First-principles data

At the r²SCAN on r²SCAN+rVV10 geometries level, a surface Ti atom (bonded to 8 Si, and to I of the adsorbate; level with the adsorbate-free surface's top heavy atom; one of 2 alike) beside intact adsorbed SiH2I2 on bare C54-TiSi2(001) (coverage 0.64 per nm²) (remark: the thin slab distorts; the surface is metastable, as it has a lower form; at best metastable, as a reacted form is lower) shows a Bader atomic charge q(Ti) in the electronic ground state of 1.23 e and a Ti Bader charge (core-hole state, incl. hole charge) of 0.83 e.
According to r²SCAN on r²SCAN+rVV10 geometries, a Ti atom (bonded to 4 Br, and to 3 O of the surface) of intact adsorbed TiBr4 on hydroxylated α-Al2O3(0001), with 15.3 bridging OH per nm² (coverage 0.73 per nm²) (remark: less sure, as electrons probably drifted into a level that the hole pulls down) has a Ti Bader charge (core-hole state, incl. hole charge) of 1.74 e and an adsorbate Bader electron gain in the core-hole state (overstates charge transfer) of 0.42.
According to r²SCAN, a substitutional magnesium impurity at the titanium site in anatase (titanium dioxide) (defect charge of 0) (remark: metastable, as the same atoms form a lower defect) has a 3-atom average of the Ti net atomic charge (Bader) at 3.7 Å from the defect center of 2.32 e, a 2-atom average of the O net atomic charge (Bader) at 3.8 Å from the defect center of -1.16 e and a Bader charge of one O atom 3.9 Å from the defect center of -0.66 e.
According to r²SCAN on r²SCAN+rVV10 geometries, a surface Ti atom (bonded to 5 N, and to I of the adsorbate; 0.1 Å below the adsorbate-free surface's top heavy atom; one of 4 alike) beside intact adsorbed HfI4 on bare, unpassivated (100) TiN (adsorption density 0.86 nm⁻²) has a Bader atomic charge q(Ti) in the electronic ground state of 1.76 e and a Ti Bader charge (core-hole state, incl. hole charge) of 1.39 e.
According to r²SCAN, a Ti atom (bonded to 5 O at 1.86 to 2.17 Å and 1 N at 2.24 Å; 4.7 Å from the defect's centre; 2.2 Å into the amorphous HfO2 from the electrode's outer plane) at F on N's site (in the electrode's outer plane) in a stack of TiN(001)/amorphous HfO2/TiN(001) with an excess of 5.2 O atoms nm⁻² (remark: one small model of the interface; the stack has a lower, rebuilt form; includes a wider rearrangement of the stack; atoms move off their sites) has a net atomic charge of Ti from Bader analysis of the ground state of 2.25 e and a change in the atom's electron count on creating its core hole, for bands within about 1 eV of the Fermi level of 1.15.